DFT results

compound & space group & case & method & remark & result \\
\hline
SnPtSe$_4$ & P$\bar{3}$m1 & - & DFT-LDA & - & density of states within about 0.4 eV of the Fermi level 0.184 states/eV per atom \\
Ti2RhNiSb2 & R3m & neutral Ni vacancy, 24-atom cell, from the pure elements & HSE06 hybrid DFT & doubtful: it includes the strain energy of another functional's geometry & formation energy 0.86 eV \\